DFT results

| Formula | Symmetry | Case | Theory | Remark | Result |
|---|---|---|---|---|---|
| ZrCuGa intermetallic | P-6m2 | Zr-site Hf (site 1 of 2), site fraction 1/12 | r2SCAN+SOC | - | substitutional energy 0.15 eV |
| calcium cadmium iodide Ca2CdI6 | C2/m | - | r2SCAN+D3(BJ)-ATM | - | calculated bandgap 2.95 eV |
| scandium silicide Sc3Si | Pnma | (001)-oriented surface, 8.4 Å thick | DFT (r2SCAN) | - | WF 3.02 eV |
| Ge2SeTe | Pmc21 | sheet, 1 layer | TASK | doubtful | valence band maximum below the vacuum level 4.11 eV |
| copper tantalum niobium selenide Cu6TaNbSe8 | I-4m2 | Se-site P (next to 3 Cu and 1 Ta), site fraction 1/16 | SevenNet-l3i5 (machine-learned potential) | - | substitutional energy 0.85 eV |
| zirconium tantalum silicide Zr2TaSi2 | P4/mbm | - | DFT (r2SCAN) | - | D(E) averaged from about 0.4 eV below to about 0.4 eV above EF 0.437 states/eV per atom; Hill-averaged shear modulus GH 115.7 GPa; aggregate Young's modulus Y (VRH) 281.3 GPa; single-crystal elastic constant C11 336.6 GPa; single-crystal elastic constant C12 85.41 GPa; single-crystal elastic constant C13 102.5 GPa |
| CaY4Pt5 intermetallic | P4/mmm | - | DFT (r2SCAN) | - | atomic volume 21.2 Å³ per atom |
| dichromium boride | - | (010) thin film, about 7 Å thick, with manganese in place of the outermost chromium | DFT (PBEsol) | doubtful | WF 4.19 eV |
| Cu2ZnSiS3Se(010) | Cm | 3.7 Å thick | r2SCAN+D3(BJ) | - | calculated direct gap Eg,dir 2.539 eV |
| rubidium lithium chromium bromide Rb2LiCrBr6 | P-3m1 | - | HLE17 | - | largest local magnetic moment (spin contribution) 3.359 μB |
| tantalum manganese silicide TaMn2Si | Fm-3m | Si-site Zn, site fraction 1/8 | hybrid DFT (HSE06) | doubtful: the cells may be in different spin or electronic states, so their differences needn't come from the stated change | D(E) averaged from about 0.4 eV below to about 0.4 eV above EF 0.252 states/eV per atom; largest local magnetic moment (spin contribution) 0.962 μB |
| gold antimonide Au3Sb2 | Ibam | - | SCAN+rVV10 | - | D(E) averaged from about 0.2 eV below to about 0.2 eV above EF 0.405 states/eV per atom |